We ran r2SCAN+rVV10 on RbGa(NH₂)₄ in No. 85 and found that its shortest N–H distance is 1.02 Å, its shortest Ga–N distance is 1.92 Å and its shortest Rb–N distance is 3.16 Å. When Pd₇P₃ in No. 148 is calculated with r2SCAN, the shortest Pd–P distance is 2.30 Å. We ran r2SCAN+rVV10 on CaLaAuTe₃ in No. 11 and found that its shortest Au–Te distance is 2.78 Å, its shortest La–Te distance is 3.15 Å and its shortest Ca–Te distance is 3.20 Å. When Na₄(SeO₄)₂·3H₂O in No. 43 is calculated with r2SCAN, the shortest H–O distance is 0.97 Å, the shortest Se–O distance is 1.64 Å and the shortest Na–O distance is 2.29 Å.